Calculated properties

Mg5S2Se2Te (space group No. 160) was studied in GGA-PBE, where its mean electron mass equals 0.22 m_e.

Sc5In2N7 (space group No. 166) ((0001) in-plane biaxial strain of +2.25%, no out-of-plane cell relaxation) was studied in GGA-PBE, where its mean electron mass equals 0.53 m_e.

GeSiO4 (space group I-4) (+2.4% biaxial strain in the (110) plane, other dimensions held) was studied in revTPSS, where its mean electron mass equals 0.56 m_e.

Within GFN1-xTB (tight binding), TiO2-II (space group Pbcn) (remark: doubtful) is found to have a mean electron mass of 4.25 m_e. Measurements on TiO2 (anatase, I41/amd) find an electron mass of 1 m_e (approximate).

Within rSCAN, YScBN3 (space group No. 44) is found to have a mean electron mass of 0.43 m_e.

KLaHf2O6 (space group No. 25) was studied in vdW-DF-cx, where its mean electron mass equals 0.63 m_e.

CaVAsO6 (space group Cm) (+1% biaxial strain in the (001) plane) was studied in mBJ (remark: doubtful), where its mean electron mass equals 8.12 m_e.

Ge3SiO8 (space group No. 12) (-1.6% [001] uniaxial strain) was studied in GLLB-SC, where its mean electron mass equals 0.34 m_e.

Within GGA-PBEsol, CdMg4O5 (space group No. 119) is found to have a mean electron mass of 0.34 m_e.

Within LDA, InGaSe3 (space group No. 8) is found to have a mean electron mass of 0.18 m_e.

SnSi5C6 (space group No. 8) was studied in GFN1-xTB (tight binding), where its mean electron mass equals 0.44 m_e.

Sb4N3F3 (space group No. 12) was studied in GGA-PBE (remark: doubtful: the gap is so narrow that the bands may be inverted), where its mean electron mass equals 0.38 m_e.

Ag2GeO2 (space group C2/c) (+1% uniaxial strain along [001]) was studied in GGA-PBEsol, where its mean electron mass equals 0.82 m_e.

ZrGeO4 (space group No. 115) was studied in WC, where its mean electron mass equals 0.26 m_e.

Ge2SSe (space group Pmn21) was studied in rev-vdW-DF2, where its mean electron mass equals 0.29 m_e.

Within GGA-PBEsol, BaCaTiSnO6 (space group I-4) is found to have a mean electron mass of 0.75 m_e.

Within LDA, Lu2GaInO6 (space group No. 187) is found to have a mean electron mass of 0.34 m_e.

Sn2GeSi7 (space group No. 8) was studied in GGA-PBEsol (remark: doubtful: the gap is so narrow that the bands may be inverted), where its mean electron mass equals 0.27 m_e.

Within GGA-PBEsol, a 2D sheet of MoO3 (biaxially strained in plane by +2.25%) is found to have a mean electron mass of 0.85 m_e.

SnPtS4 (space group No. 74) (strained +3% in shear between [100] and [010]) was studied in GGA-PBEsol (remark: doubtful), where its mean electron mass equals 0.44 m_e.

Within GGA-PBE, Al4Sb3As (space group P3m1) (remark: doubtful: the gap is so narrow that the bands may be inverted) is found to have a mean electron mass of 0.09 m_e.

Pb5STe4 (space group No. 139) (at a pressure of 1 GPa) was studied in GGA-PBE, where its mean electron mass equals 0.18 m_e.

Within GGA-PBE, rhombohedral Al4C3 (biaxially strained by +1.6% in the (0001) plane) (remark: doubtful) is found to have a mean electron mass of 0.33 m_e.

Within r²SCAN, Ta2O5 (space group No. 65) (-0.8% [100] uniaxial strain) (remark: doubtful) is found to have a mean electron mass of 0.43 m_e.

Within optB88-vdW, BeAu4O6 (space group R-3m) (remark: doubtful: the gap is so narrow that the bands may be inverted) is found to have a mean electron mass of 0.95 m_e.

Within GLLB-SC, GaAl4BN6 (space group No. 8) (at a pressure of 3 GPa) is found to have a mean electron mass of 0.35 m_e.

Within LDA, HgZn3S4 (space group No. 156) (biaxially strained by +0.75% in the (0001) plane) is found to have a mean electron mass of 0.10 m_e.

Within optB88-vdW, RbLiTa2O6 (space group No. 25) (+2% [100] uniaxial strain) is found to have a mean electron mass of 0.51 m_e.

Within revPBE, Mg4TiN4 (space group No. 215) is found to have a mean electron mass of 3.13 m_e.

GaBP2 (space group No. 160) was studied in LDA, where its mean electron mass equals 0.32 m_e.

Within GGA-PBEsol, half-Heusler TiNiSi is found to have a mean electron mass of 0.87 m_e.

Within GGA-PBE, t-HfO2 ((001) in-plane biaxial strain of +4.5%, no out-of-plane cell relaxation) is found to have a mean electron mass of 0.77 m_e.